Calculated properties

compound; space group; system; theory; remark; result
NiCu6Zn; P4/mmm; -; MACE-MPA-0 (machine-learned potential); -; average volume per atom 12.0 A^3/atom
Mg2AgAlSe4; I-42m; +1.6% equibiaxial strain in (001); HSE; -; calculated E_g 2.77 eV
ordered In0.5Ga0.25Al0.25Sb0.5As0.25P0.25; Cm; -; r²SCAN; -; "D_calc 5.020 g/cm³; mean distance to the closest neighbouring atom 2.515 Å; a-axis lattice constant 14.18 Å; lattice parameter b 4.305 Å; lattice constant c 7.430 Å; β angle of the conventional unit cell 99.57 degrees"
KScSeTe; R3m; -; CAM-B3LYP; -; calculated E_g 4.36 eV
CaSn2; P-3m1; +4.5% uniaxial deformation along [11-20]; PET-OMat-S (machine-learned potential); -; minimum optical phonon frequency ω_min at the Γ point (imaginary modes negative) 115.0 cm⁻¹
ZrTi2S3H3Br3; Cm; -; r2SCAN+D3(BJ); -; electron effective mass m* 1.38 m_0
In4AuSbAs4; Imm2; -; GGA-PBEsol; -; "density of states N(E) averaged over approximately E_F ± 0.4 eV 0.382 states/eV per atom; Hill-averaged shear modulus G_H 12.48 GPa; E_Hill 34.83 GPa; maximum zone-centre vibrational frequency of the computational cell 213.7 cm⁻¹; Poisson's ratio from the Hill-averaged bulk and shear moduli 0.395; longitudinal wave speed c_L in a polycrystal 3.378 km/s"
ordered Cd0.5Hg0.5InF5; P-1; -; r²SCAN; -; electron effective mass m* 0.48 m_0
ordered ZnGe0.5Si0.5P2; I-4; -; GGA-PBEsol; -; "hole eff. mass (directional harmonic avg.) 0.273 m_0; Hill-averaged shear modulus G_H 53.14 GPa; E_Hill 132.7 GPa; second-order elastic constant C11 137.2 GPa; second-order elastic constant C12 61.65 GPa; second-order elastic constant C13 64.30 GPa"
TiHfCAs; P-6m2; -; r²SCAN; -; formation energy per atom -1.06 eV/atom
CSe2; C2/c; -; HSE06+D3(BJ); without LO-TO splitting; highest optical phonon frequency at Γ 1293 cm⁻¹
ordered AlAs0.5Sb0.5; R3m; -; LDA; -; calculated minimum direct energy gap 0.592 eV
ordered KLiSe0.5Te0.5; P4mm; +2.4% uniaxial deformation along [110]; HSE; -; "calculated minimum direct energy gap 3.215 eV; E_strain 1.862 meV atom⁻¹; uniaxial stress (+ tensile, − compressive) 0.896 GPa"
CsRbThSrS4; P2/m; -; r2SCAN+SOC; -; average volume per atom 31.6 A^3/atom
AgScSnS4; Imma; -; r²SCAN; -; hole eff. mass (directional harmonic avg.) 0.606 m_0
ScGeSe3; Cmc21; +1% equibiaxial strain in (010), other strain components zero; r²SCAN; -; density of states N(E) averaged over approximately E_F ± 0.2 eV 0.241 states/eV per atom
Sc3SeS2; Immm; -; r²SCAN; -; "a-axis lattice constant 3.742 Å; lattice parameter b 5.289 Å; lattice constant c 11.26 Å; D_calc 4.144 g/cm³; mean distance to the closest neighbouring atom 2.590 Å"
ordered Mg0.5Zn0.25Cd0.25Se; Cm; -; PET-OMat-S (machine-learned potential); -; "Hill-averaged shear modulus G_H 18.21 GPa; E_Hill 48.39 GPa; maximum zone-centre vibrational frequency of the computational cell 286.1 cm⁻¹; mixing enthalpy with respect to Cm MgCdSe2 and Cm MgZnSe2 5.667 meV atom⁻¹; Poisson's ratio from the Hill-averaged bulk and shear moduli 0.329; longitudinal wave speed c_L in a polycrystal 4.120 km/s"
TiIr2Ga; P4/mmm; -; GGA-PBEsol; without LO-TO splitting; highest optical phonon frequency at Γ 296 cm⁻¹
Ba2Au2In; Immm; -; r²SCAN; -; "total EPC strength λ 0.539; electron mean free path at 300 K 4.364 nm"
ordered Hg0.25Cd0.5Zn0.25Te; I-4; -; GGA-PBEsol; -; formation energy per atom -0.32 eV/atom
Ca3PbS4; P4/mmm; -; DD-RSH-CAM; -; calculated minimum direct energy gap 1.917 eV
Th2N2Se; P-3m1; +2% uniaxial deformation along [1-100]; PET-OMat-S (machine-learned potential); -; average volume per atom 20.5 A^3/atom
L12 TiPt3; -; -; HISS+SOC; without LO-TO splitting; highest optical phonon frequency at Γ 180 cm⁻¹